First-principles data

## Ga2AlP2N (Imm2)
PBEsol results
density: 4.058 g/cm³
mean distance to the nearest neighbour: 2.095 Å
lattice constant a: 3.586 Å
lattice constant b: 10.94 Å
lattice constant c: 5.057 Å
mean distance from the N site to its 4 nearest neighbours: 1.993 Å